the gas-phase dissociative electron attachment e⁻ + GaH(NEtMe) → Ga(NEtMe) + H⁻ by B2GP-PLYP-D3(BJ)//ωB97X-D3(BJ) (remark: not checked against measurements) => thermochemical threshold at 0 K 0.73 eV
H$_{2}$O adsorbate on RuAl(100), Al-terminated by detailed balance with unit sticking on r²SCAN+rVV10//rev-vdW-DF2 (remark: the same calculation in rev-vdW-DF2 missed its lab check on binding energies) => base-10 logarithm of the desorption rate constant in s⁻¹ at 200 °C 8.6, base-10 logarithm of the desorption rate constant in s⁻¹ at 300 °C 9.7, base-10 logarithm of the desorption rate constant in s⁻¹ at 400 °C 10.4
zincblende AlN with 50% In cation substitution, fully relaxed Al$_{24}$In$_{24}$N$_{48}$ supercell, one special quasi-random structure by r²SCAN+rVV10 (remark: not checked against measurements) => unit-cell dimension a 4.667 Å
a-Si$_{3}$N$_{4}$ with 4.3 NH$_{2}$/nm² and 4.3 NH/nm², reaction WF6 → WF5* + F* (opening one of the surface's Si-N bonds), lateral cell area 1.16 nm², under 10 Pa of gas by transition-state theory on HSE06-D3(BJ)//r²SCAN+rVV10 (remark: r2SCAN+rVV10 missed its lab check on sticking probabilities; a higher saddle may lie on the way; an unconfirmed saddle; its edge-sharing tetrahedra may be unusually reactive; one patch of a glass that a learned potential made; the adsorbed molecule has a nearly broken bond; the product can fall back, so it assumes a further step that takes 1 s; the slab has a lower form; with estimated vibrations) => log10(net TOF / s⁻¹) at 150 °C, without competing reactions 4.2, log10(net TOF / s⁻¹) at 250 °C, without competing reactions 2.9, log10(net TOF / s⁻¹) at 350 °C, without competing reactions 0.5, log10(net TOF / s⁻¹) at 450 °C, without competing reactions -1.2